According to r2SCAN, Ti4CrCo3 (P4/mmm) has a field gradient Vzz (Cr) of 3.34 ×10²¹ V/m², a field gradient's asymmetry (Cr) of 0.00, a quadrupole coupling size (Cr) of 12.1 MHz and a highest NQR line (Cr) of 6.06 MHz.
At the r2SCAN level, rhombohedral BaPt2In (R-3m) shows a states at Fermi level with spin-orbit coupling of 0.41 per eV per atom.